## clean rutile SnO2(110) surface, surface Sn atom (bonded to 5 O; 1.6 Å below the surface's top heavy atom; one of 6 alike)
HSE06 ΔSCF on r²SCAN+rVV10 geometries results
remark: its lab check passed, but had no case like this; its calibration, in a metal, may not carry over; less sure, as electrons probably drifted into a level that the hole pulls down
Sn 3d5/2 ionization potential (IP, relative to vacuum, aligned to one experimental line): 494.12 eV

## Ru(0001)-(2×2) with 0.25 ML of O in hcp sites, Sn atom (bonded to 4 N, and to 2 Ru of the surface) of intact adsorbed Sn(NMe2)4, coverage 0.99 × 10¹⁴ cm⁻²
RPBE ΔSCF on r²SCAN+rVV10 geometries results
remark: its lab check passed, but had no case like this; its calibration, in a metal, may not carry over; at best metastable, as a reacted form is lower; a bond of the surface opens
Sn 3d5/2 core-level binding energy relative to E_F (calibrated against one experimental peak): 485.04 eV

## am-SiO2 with a surface OH concentration of 4.1 per nm², Sn atom (in C8H25N4Sn; bonded to 4 N, and to O of the surface) of reacted Sn(NMe2)4 (turned into C8H25N4Sn (with H from the slab, on O)), coverage 0.69 × 10¹⁴ cm⁻²
PBEsol ΔSCF on r²SCAN+rVV10 geometries results
remark: its lab check passed, but had no case like this; one small patch, and a learned potential made the glass; the surface is metastable, as it has a lower form; its calibration, in a metal, may not carry over; other products may be lower
tin 3d5/2 ionisation energy referred to the adsorbate-free surface's vacuum level after calibration against a single measured line: 491.85 eV

## amorphous HfO2 on an amorphous In3GaZn2O8 substrate, added Sn atom (bonded to 6 O at 1.99 to 2.13 Å; 3.1 Å into the amorphous In3GaZn2O8 from the interface) at Sn on In's site with added H (charge +2; 4.4 Å into the amorphous In3GaZn2O8 from the interface) in a stack
r²SCAN ΔSCF on HSE06 geometries results
remark: atoms' shifts narrowly missed their lab check; one small model of the interface
Sn 3d5/2 peak position (binding energy, amorphous In3GaZn2O8 VBM at zero, calibrated to one experimental peak): 485.65 eV

## HfO2(-111) (monoclinic, hydroxylated, 2.3 terminal OH nm⁻² + 2.3 bridging OH nm⁻²), Sn atom (in C8H25N4Sn; bonded to 4 N, and to 2 O of the surface) of reacted Sn(NMe2)4 (turned into C8H25N4Sn (with H from the slab, on Hf and O)), coverage 0.76 × 10¹⁴ cm⁻²
HSE06 ΔSCF on r²SCAN+rVV10 geometries results
remark: its lab check passed, but had no case like this; its calibration, in a metal, may not carry over; other products may be lower
tin 3d5/2 ionisation energy referred to the adsorbate-free surface's vacuum level after calibration against a single measured line: 492.14 eV

## a-Si3N4 with 4.3 NH2/nm² and 4.3 NH/nm², Sn atom (bonded to 4 N, and to N of the surface) of intact adsorbed Sn(NMe2)4, coverage 0.86 × 10¹⁴ cm⁻²
r²SCAN ΔSCF on r²SCAN+rVV10 geometries results
remark: its lab check passed, but had no case like this; one small patch, and a learned potential made the glass; the surface is metastable, as it has a lower form; partly dissociated, with a bond stretched by over 18%; its calibration, in a metal, may not carry over; a bond of the surface opens; less sure, as electrons probably drifted into a level that the hole pulls down
tin 3d5/2 ionisation energy referred to the adsorbate-free surface's vacuum level after calibration against a single measured line: 490.98 eV